{"formula": "BaAu2SnS4", "sg": "#20", "case": "self-trapped hole (STH)", "xc": "r2SCAN+rVV10", "remark": "no self-trapped carrier was found", "self-trapping energy EST [eV]": 0.00}
{"formula": "CdZnS2", "sg": "Pmc21", "case": "(010) surface, ending in CdS over Zn, from the bulk band edges", "xc": "HSE06 hybrid DFT", "ionization potential (IP) [eV]": 6.54}